WC run on BeZnS2(010) surface (Pmn21), thickness t = 7.2 Å finished: electron affinity χ = 2.96 eV